## α-cristobalite SiO2(101) with 4.9 single silanols per nm², band of the antisymmetric deformation of CH3 bonded to C (12 modes per cell) at the reacting site after the step O-H* + Hf(OiPr)4 → O-Hf(OiPr)3* + iPrOH, 1.6 nm² cell
DFT (PBEsol) results
remark: not checked against measurements; another conformer than in r2SCAN+rVV10; the product may have lower forms; rough, from few k-points
total in-plane IR intensity per cell (both components added): 32 km/mol

## amorphous InGaZnO4 with a surface OH density of 6.9 nm⁻², band of the Ga-O stretch of O bonded to Ga and Mo (mixed with the Mo-O stretch of O bonded to Ga and Mo; one mode per cell) at the reacting site before the step O-MoO2Cl* + H2O → O-MoO2(OH)* + HCl (earlier: MoO2Cl2 binds at O-H and loses Cl as HCl), 1.2 nm² surface cell
rev-vdW-DF2 results
remark: not checked against measurements; one small patch, and a learned potential made the glass; less sure, as it couples to atoms that were held
IR intensity per cell from the dynamic dipole normal to the surface: 6.6 km/mol